{"compound": "VAu3", "space_group": "Pm-3m", "method": "MACE-MPA-0 (machine-learned potential)", "lowest optical phonon at the zone centre (negative if imaginary) [cm⁻¹]": 64.76}
{"compound": "PbZn₇S₇Se", "space_group": "P3m1", "method": "hybrid DFT (HSE06)", "computed band gap [eV]": 1.15}
{"compound": "IrRuO₃", "space_group": "Pm3̄m", "method": "DFT (r2SCAN)", "refractive index at 193 nm": 1.847}
{"compound": "C₁₀H₈BrP₃O₂", "space_group": "P2₁/m", "method": "r2SCAN+D3(BJ)", "electron effective mass [m_e]": 2.26}
{"compound": "LuFeSi", "space_group": "I4/mmm", "method": "DFT (PBEsol)", "density [g/cm³]": 8.821, "mean distance to the nearest neighbour [Å]": 2.490, "lattice constant a [Å]": 3.907, "lattice constant c [Å]": 12.77, "shortest distance from Fe to another atom [Å]": 2.352}
{"compound": "FePt2Ni4", "space_group": "C2/m", "method": "PET-OMat-S (machine-learned potential)", "formation energy [eV/atom]": -0.07}
{"compound": "Fe2Co3PdNi2", "space_group": "Cmmm", "method": "DFT (PBEsol)", "computed band gap [eV]": 0.00}
{"compound": "HfMnCoPt", "space_group": "Pmmm", "system": "-1% (001) biaxial strain", "method": "PBEsol+DMFT", "computed band gap [eV]": 0.00}